Computed values

DFT (r2SCAN) run on CuCdF4 [I4/mcm] finished: theoretical bandgap energy = 2.26 eV